First-principles data

- AgPd6Mn2 (001) surface (space group C2/m, #12), 7.8 Å thick layer: HSE03 (remark: not the ground state) near-Fermi-level density of states (DOS, window half-width ≈ 0.2 eV) 0.382 states/eV per atom, spin polarisation in the vicinity of the Fermi level -21.08 %, max. atomic spin moment m_s 4.502 μ_B
- TlHBr2 (space group I4/mcm), (100) surface, 14.7 Å film: HISS (remark: doubtful: it includes the strain energy of another functional's geometry) surface energy per unit area -0.04 J/m2
- Ga8S8TeSe3 (space group Pmm2, #25): evGW0@r2SCAN calculated E_g 3.91 eV
- Mo2SSe2Te (space group Cm, #8), two-dimensional (2D) nanosheet, 3 monolayers: HISS calculated direct gap E_g,dir 1.415 eV
- magnesium bismuthide (0001) surface (space group R-3c, #167), 14.3 Å thick layer: MS-PBEl (remark: doubtful: it includes the strain energy of another functional's geometry) surface energy per unit area 0.33 J/m2
- Ta8Mo (space group I4/mmm): EAM (force field) (remark: without LO-TO splitting) highest Γ-point phonon frequency 181 cm^-1
- WMo2Ru3 (space group P-6m2), (11-20) surface, 5.5 Å film: HSE06 WF 4.44 eV
- NiTa2Si2 (space group C2/m, #12): MACE-MPA-0 (machine-learned potential) Hill-averaged shear modulus G_H 112.9 GPa, Hill Young's modulus E_H 292.2 GPa, polycrystalline Poisson's ratio ν (Hill average) 0.294, isotropic aggregate V_P 5.850 km/s, v_t (polycrystal) 3.159 km/s, Debye temperature (elastic) 435.6 K
- ZnCuAs (space group F-43m, #216), Ga replacing Zn, 1 out of 8: HSE06 ΔE_sub 0.21 eV
- Mg2Sr3BaSi4O14 (space group Cm, #8): HSE06 atomic volume 14.2 Å^3/atom
- m-gallium(II) telluride, Hg replacing Ga (site 1 of 3), dopant: Hg, 8.33%: HSE06+D3(BJ) calculated largest energy gap near the Fermi level 1.218 eV, calculated E_LUMO − E_HOMO 0.000 eV [experiment: undoped GaTe (C2/m): band gap 1.66 eV (298 K)]
- TiTa2Fe3 (space group P4/mmm), Ru substituting for Fe (14-fold site), 1 in 12: r²SCAN (remark: doubtful) near-Fermi-level density of states (DOS, window half-width ≈ 0.4 eV) 0.652 states/eV per atom, spin polarisation in the vicinity of the Fermi level 42.62 %, total spin magnetic moment of the cell 7.905 μ_B, max. atomic spin moment m_s 1.555 μ_B
- Mg2SrO3 (100) surface (space group Immm, #71), 8.3 Å thick layer: r2SCAN+D3(BJ)-ATM calculated direct gap E_g,dir 2.500 eV
- cristobalite-like germanium diselenide (space group I-42d, #122): HSE06 calculated largest energy gap near the Fermi level 2.276 eV, calculated E_LUMO − E_HOMO 2.276 eV [experiment: GeSe2 (amorphous): optical gap 2.24 eV (298 K, approximate)]
- IrRb2O2F4 (space group C2/m, #12): SevenNet-0 (machine-learned potential) atomic volume 17.4 Å^3/atom
- Zr3TiSe8 (space group R-3m), sheet, 1 layer: rVV10 ionization energy 5.59 eV
- AuTe2Cl (space group Cm, #8): r²SCAN unit-cell parameter a 12.55 angstrom, unit cell dimension b 4.002 angstrom, length of lattice vector c 4.804 angstrom, volumetric mass density 6.975 g/cm³, mean distance to the closest neighbouring atom 2.706 angstrom, lattice parameter β (conventional cell) 105.7 °
- Ca4GeS5, (100)-oriented slab, film thickness ~9 Å, plane indexed on the ordered lattice: PBEsol unit-cell parameter a 5.613 angstrom, unit cell dimension b 8.860 angstrom, mean distance to the closest neighbouring atom 2.614 angstrom, vertical distance between the top and bottom atoms 7.984 angstrom
- ZrAgScSe4 (space group Imma, #74), Te replacing Se (next to 1 Ag, 2 Sc and 1 Zr), 1 out of 32: HSE06 ΔE_sub 0.85 eV
- MgAg2SiS4 (space group I-42m): HSE06 calculated E_g 2.62 eV
- AcCN2F (space group P21/m, #11), neutral vacancy on the F sublattice, 40-atom supercell, referenced to the pure elements: HSE06 defect formation energy 6.34 eV
- Al2ScN3 (space group Cm, #8), Y replacing Sc (site 2 of 2), 1 out of 6: SCAN+rVV10 calculated largest energy gap near the Fermi level 3.817 eV, calculated E_LUMO − E_HOMO 3.817 eV
- magnesium acetylide (100) surface (space group P42/mnm, #136), 3.9 Å thick layer: HSE06 ionization energy 7.58 eV
- ZrCoSi (space group Pnma), Ge substituting for Si, 25% Ge: LDA near-Fermi-level density of states (DOS, window half-width ≈ 0.4 eV) 0.723 states/eV per atom
- ordered Mg0.75Zn0.25Pt (space group C2/m, #12), Pb replacing Mg (next to 8 Pt and 4 Zn), 1 out of 12: r2SCAN+rVV10+SOC (remark: doubtful: it includes the strain energy of another functional's geometry) ΔE_sub 2.28 eV
- CuFe4Pd2Ni (space group P4/mmm): PBEsol atomic volume 12.1 Å^3/atom
- PtCuSb (space group Cmce, #64): PBEsol (remark: without LO-TO splitting) highest Γ-point phonon frequency 230 cm^-1
- Sc3AsSe (space group P21/m, #11): HISS near-Fermi-level density of states (DOS, window half-width ≈ 0.4 eV) 0.440 states/eV per atom
- AlGa4In3N8 (space group R3m, #160), Ge replacing In (site 2 of 3), 1 out of 9: HSE06 (remark: doubtful) calculated largest energy gap near the Fermi level 0.822 eV
- InAu3Mg4 (space group R-3m, #166): revTPSS near-Fermi-level density of states (DOS, window half-width ≈ 0.4 eV) 0.290 states/eV per atom
- rhombohedral Sb2Te3 (space group R-3m), Re substituting for Sb, 1 in 14: r2SCAN0 (remark: doubtful: a hybrid seldom loses a moment, so this one has probably kept a false state from its start) calculated largest energy gap near the Fermi level 1.304 eV, calculated E_LUMO − E_HOMO 1.304 eV, total spin magnetic moment of the cell 0.000 μ_B, max. atomic spin moment m_s 0.001 μ_B [experiment: undoped Sb2Te3 (R-3m): band gap 0.3 eV (300 K)]
- Cu2ScSi (001) surface (space group Cmcm, #63), 9.5 Å thick layer: PBEsol WF 4.06 eV